Simulation summary

Within r2SCAN+rVV10, Mg_3 on hydroxylated monoclinic HfO2(-111) (2.3 terminal, 2.3 bridging OH per nm²) (lowest-energy flat-lying configuration) is found to have a shortest Mg-Mg distance within the cluster of 2.85 Å, a shortest distance to a surface O atom of 1.99 Å, a net Hirshfeld spin moment on the cluster of 0.6 μB and an adhesion energy against the free cluster frozen in this shape (positive if bound) of 3.36 eV.
Mg_6 cluster on the clean RuO2(110) surface (energetically preferred 3D or upright adsorption geometry) was studied in PBEsol (remark: the slab's magnetism may be an artefact), where its shortest Mg-Mg distance within the cluster equals 2.95 Å, its shortest distance to a surface O atom equals 1.88 Å, its net Bader charge on the cluster equals 6.44 e, its net Hirshfeld spin moment on the cluster equals 0.6 μB and its adhesion energy against the free cluster frozen in this shape (positive if bound) equals 13.48 eV.
Within r2SCAN+rVV10, Mg_3 cluster on the clean TaC(100) surface (lowest-energy flat-lying configuration) is found to have a shortest Mg-Mg distance within the cluster of 3.03 Å, a shortest distance to a surface C atom of 2.18 Å, a net Hirshfeld spin moment on the cluster of 0.0 μB and an adhesion energy against the free cluster frozen in this shape (positive if bound) of 5.17 eV.